Simulation summary

formula & symmetry & case & method & remark & result \\
\hline
GdCoSi3 & Fmm2 & - & DFT-r2SCAN & - & volume per atom 15.6 Å^3/atom \\
Pb4Cd2TeSe5 & C2 & - & r2SCAN+SOC & doubtful: it includes the strain energy of another functional's geometry & heat of formation -0.55 eV/atom \\
intermetallic V4MnIr5 & P4/mmm & - & DFT-r2SCAN & - & N(E) within ~0.4 eV of EF 0.859 states/eV per atom; spin polarization ratio near the Fermi energy 5.10 % \\
ScAg3Al2 & P63/mmc & - & DFT-r2SCAN & - & N(E) within ~0.4 eV of EF 0.417 states/eV per atom \\
ErSeO3Cl & Pnma & - & DFT-r2SCAN & - & net magnetization 0.50 μB/atom \\
BaAuSbTe3 & P21/m & - & DFT-r2SCAN & - & a 9.282 Å; unit cell dimension b 4.511 Å; unit cell dimension c 9.940 Å \\
intermetallic SrAl(10-10) & P63/mmc & 11.6 Å film & DFT (LDA) & - & N(E) within ~0.2 eV of EF 0.941 states/eV per atom \\
cesium palladium antimonide Cs2PdSb2 & Cmcm & (010) slab, 15.1 Å film & PET-OMat-S (machine-learned potential) & - & surface formation energy 0.11 J m⁻² \\
Pd13Tl9 & P-3m1 & neutral Pd vacancy (site 1 of 4), 44-atom cell, Tl-rich & PET-OMAD-S (machine-learned potential) & - & defect formation energy 0.75 eV \\
Sr2CaAsPO8 & R3m & - & DFT-r2SCAN & - & electron effective mass m* 0.49 m_0 \\
Al3PAsSb(100) & C2221 & 8.7 Å film & DFT (LDA) & doubtful: it includes the strain energy of another functional's geometry & surface formation energy 1.23 J m⁻² \\
La4PtNi3 & Pmm2 & - & DFT-r2SCAN & - & bulk elastic modulus 64 GPa \\